Simulation summary

Formula; Symmetry; System; Method; μ_Cr in the PAW sphere at defect charge state q = 0 [Bohr magnetons]; μ_Cr in the PAW sphere at defect charge state q = -1 [Bohr magnetons]; μ_Cr in the PAW sphere at defect charge state q = -4 [Bohr magnetons]
PbZrO3 (lead zirconate); Pbam, #55; Zr-site Cr (CrZr); r2SCAN; 1.89; 2.62; 3.25